At the RPBE//rev-vdW-DF2 level, CH3CH2I adsorbed on Rh(111) precovered with 1.9 (Cp) per nm² (1.57 nm² cell) (remark: the same calculation in rev-vdW-DF2 missed its lab check on clean surfaces; the clean surface's cell may differ in width) shows an adsorption energy difference from the bare surface (positive if weaker) of 0.45 eV. According to HSE06 ΔSCF, an O atom (bonded to 1 C at 1.43 Å and 1 Si at 1.62 Å with an angle of 135°; 2.6 Å from the defect's centre; 0.6 Å into the amorphous SiO2 from the interface at the C face (000-1) of 4H-SiC) at interstitial H (charge +1; at the interface at the C face (000-1) of 4H-SiC) in a stack of nitrided SiO2 on the polar faces of 4H-SiC (remark: atoms' shifts narrowly missed their lab check; one small model of the interface) has an O 1s core-electron binding energy shift (ΔCEBE), zeroed at the interior average of the amorphous SiO₂ film without the defect of 0.25 eV. According to DLPNO-CCSD(T)/CBS//B3LYP-D4 plus ωB97M-V/SMD solvation with no outer waters, the aqueous equilibrium [Ge(H2O)4]²⁺ + C4H4O6²⁻ ⇌ [Ge(C4H4O6)(H2O)] + 3 H2O (ligand, in any protonation state: L-tartrate) (remark: the same calculation in ωB97M-V/SMD missed its lab check; the method's mean absolute error on like measurements is 9.5 log units) has a log K for binding at 25 °C of 30.3. At the PBEsol ΔSCF on r²SCAN+rVV10 geometries level, an N atom (bonded to 2 C and Ti; N-C 1.45 to 1.46 Å, N-Ti 1.91 Å) of intact adsorbed Ti(NMe2)4 on adsorbate-free Cu (111) facet (areal coverage of 0.67 per square nanometer) (remark: its lab check passed, but had no case like this) shows an E_B(N 1s) (E_F = 0, calibrated to one experimental line) of 398.30 eV.